orthorhombic Cu3GeTe [Pmmm] by optB88-vdW -> V/N 20 Å³ per atom
GeSi3O8 [C2] by RPBE -> directional harmonic mean hole mass ⟨1/mh*⟩⁻¹ 2.430 m_0
tetragonal NiPt2Fe2 [I4mm] by vdW-DF-cx -> total magnetic moment per atom 1.3 μ_B/atom
tetragonal Sn2Ni9Sb [I4/mmm], +3% uniaxial strain parallel to [100] by SevenNet-l3i5 (machine-learned potential) -> V/N 13 Å³ per atom
cubic RbAlO2 (rubidium aluminate) [Fd-3m], -0.8% (111) biaxial strain by DFT-PBEsol -> E(ε) − E(0) 1.552 meV atom⁻¹, average in-plane stress (tensile positive) -1.768 GPa
cubic Co4MoNb [F-43m] by SevenNet-0 (machine-learned potential) -> formation enthalpy -0.2 eV/atom
trigonal GaIn2AsSb2 [P3m1], -1% uniaxial strain parallel to [1-100] by PET-OMat-S (machine-learned potential) -> V/N 32 Å³ per atom
tetragonal MnI2 (manganous iodide) [P4/mmm] by PBE+D3(BJ) (remark: not the ground state; doubtful) -> density of states within about 0.2 eV of the Fermi energy 0.376 states/eV per atom, Fermi velocity averaged over the Fermi surface 2.363 10⁵ m/s, spin polarization ratio near the Fermi energy -55.82 %
cubic BaSrTi2O6 (BST 50/50) [Fm-3m], +0.75% (001) biaxial strain by DFT (r2SCAN) -> crystallographic density Dx 5.526 g/cm3, average nearest-neighbour interatomic distance 2.145 angstrom, shortest bond length from Sr to its first coordination sphere 2.802 angstrom, largest Sr–ligand distance in the first coordination shell 2.819 angstrom, ε⊥ (normal to the (001) plane) -0.489 %
PbRu2SnO6 [P4/mmm], at 8 GPa by DFT (LDA) -> V/N 11 Å³ per atom
SnPbO2, 2D sheet, uniaxial strain of +2% in the sheet plane, transverse to the shortest primitive vector by DFT-PBE -> in-plane lateral strain -1.621 %
orthorhombic AuAgSe [Fddd], same cell size and shape as AgAuTe by DFT-PBEsol -> density of states within about 0.4 eV of the Fermi energy 0.054 states/eV per atom
Co2AgCu [P-6m2] by DFT-PBE -> V/N 13 Å³ per atom
tetragonal Ni2SeO [P4/mmm], at a pressure of 5 GPa by LAK -> density of states within about 0.2 eV of the Fermi energy 0.253 states/eV per atom, Fermi velocity averaged over the Fermi surface 5.408 10⁵ m/s, spin polarization ratio near the Fermi energy -34.44 %, largest single-site spin moment (m_max) 1.587 μ_B
trigonal Al2ScIn3N6 [P31m] by PET-MAD-S 1.6 (machine-learned potential) -> C44 65.38 GPa, Voigt-Reuss-Hill Poisson ratio ν_VRH 0.308, longitudinal sound speed in the polycrystalline material 6.912 km s⁻¹, shear sound speed (polycrystalline) 3.641 km s⁻¹, elastic-constant Debye temperature TD 508.8 K
WN [P63mc], at 8 GPa by DFT-PBEsol -> density of states within about 0.2 eV of the Fermi energy 0.646 states/eV per atom, Fermi velocity averaged over the Fermi surface 4.143 10⁵ m/s